Simulation summary

compound	symmetry	case	functional	remark	N_p↑ − N_p↓ in the atom's PAW sphere [electrons]
HfO2	Pca21	In on Hf's site, charge +1, spin 1, about C1 symmetry, nucleus: O with 3 Hf at 2.04 to 2.25 Å, 2.42 Å from the atom with the most spin	hybrid DFT (HSE06)	a lower, rearranged state exists; the electron may be partly the host's own	0.180